Computed values

| formula | symmetry | system | theory | peak figure of merit with electrons at 600 K for the lattice scaled from 300 K |
|---|---|---|---|---|
| 2H-barium nickelate | P6₃/mmc, No. 194 | temperature: 300 | derived from AMSET without the carriers' screening of phonons (r²SCAN's bands fitted to HSE06's, with spin-orbit coupling), and from the phonons' Boltzmann equation (r²SCAN+U+rVV10) | 0.030 |
| orthorhombic BiIrSe<sub>3</sub> | Pnma, #62 | temperature: 300 | derived from AMSET without the carriers' screening of phonons (r²SCAN's bands fitted to HSE06's, with spin-orbit coupling), and from the phonons' Boltzmann equation (r²SCAN+rVV10) | 0.38 |
| Tl2InGaTe4 | P4/nbm | temperature: 600, bands: hse06, carriers: electrons, doping: 19 | derived from AMSET without the carriers' screening of phonons (r²SCAN's bands fitted to HSE06's, with spin-orbit coupling), and from the phonons' Boltzmann equation (r²SCAN+rVV10) | 1.96 |
| tetragonal KTlIn<sub>2</sub>Se<sub>4</sub> | I422, #97 | temperature: 300 | derived from AMSET without the carriers' screening of phonons (r²SCAN's bands fitted to HSE06's, with spin-orbit coupling), and from the phonons' Boltzmann equation (r²SCAN+rVV10) | 0.69 |
| Au3AsS3 | R3c | temperature: 600, bands: hse06, carriers: electrons, doping: 19 | derived from AMSET without the carriers' screening of phonons (r²SCAN's bands fitted to HSE06's, with spin-orbit coupling), and from the phonons' Boltzmann equation (r²SCAN+rVV10) | 3.10 |
| trigonal GeSiTe<sub>3</sub> | P-3, #147 | temperature: 300 | derived from AMSET without the carriers' screening of phonons (r²SCAN's bands fitted to HSE06's, with spin-orbit coupling), and from the phonons' Boltzmann equation (r²SCAN+rVV10) | 1.73 |
| rhombohedral ScSiTe<sub>3</sub> | R-3, #148 | temperature: 300 | derived from AMSET without the carriers' screening of phonons (r²SCAN's bands fitted to HSE06's, with spin-orbit coupling), and from the phonons' Boltzmann equation (r²SCAN+rVV10) | 0.44 |
| chalcopyrite BeGeAs<sub>2</sub> | - | - | derived from AMSET without the carriers' screening of phonons (r²SCAN's bands fitted to HSE06's, with spin-orbit coupling), and from the phonons' Boltzmann equation (r²SCAN) | 0.090 |
| Na2AuAs | Cmcm | temperature: 300 | derived from AMSET without the carriers' screening of phonons (r²SCAN's bands fitted to HSE06's, with spin-orbit coupling), and from the phonons' Boltzmann equation (r²SCAN+rVV10) | 0.94 |
| chalcopyrite CuGaTe<sub>2</sub> | - | temperature: 300 | derived from AMSET without the carriers' screening of phonons (r²SCAN's bands fitted to HSE06's, with spin-orbit coupling), and from the phonons' Boltzmann equation (r²SCAN) | 0.16 |
| YScTe2Se2 | P-1 | temperature: 600, bands: hse06, carriers: electrons, doping: 19 | derived from AMSET without the carriers' screening of phonons (r²SCAN's bands fitted to HSE06's, with spin-orbit coupling), and from the phonons' Boltzmann equation (r²SCAN) | 1.84 |
| CuAuO2 | P21/c | temperature: 300 | derived from AMSET without the carriers' screening of phonons (r²SCAN's bands fitted to HSE06's, with spin-orbit coupling), and from the phonons' Boltzmann equation (r²SCAN+U) | 0.24 |